DFT results

GGA-PBE run on InScN2 (Cm, #8) (remark: doubtful: it includes the strain energy of another functional's geometry) finished: E_f = -0.75 eV per atom
PBE+D3(BJ) run on WPCl (P-6m2, #187) finished: E_f = -0.01 eV per atom
WC run on VTaC2 (R-3m, #166) finished: E_f = -0.62 eV per atom
GGA-PBEsol run on Mg4CuO5 (I4/mmm) finished: E_f = -2.35 eV per atom
revTPSS run on Tl2Ga2SbBi3 (Pm, #6) (remark: doubtful: it includes the strain energy of another functional's geometry) finished: E_f = 0.05 eV per atom
GGA-PBE run on MgCdIn4S8 (F-43m) finished: E_f = -0.70 eV per atom
PET-OMat-S (machine-learned potential) run on Ti3C2Al (P63/mmc) finished: E_f = -0.81 eV per atom
MACE-MPA-0 (machine-learned potential) run on SnInNa2 (P63/mmc, #194) finished: E_f = -0.14 eV per atom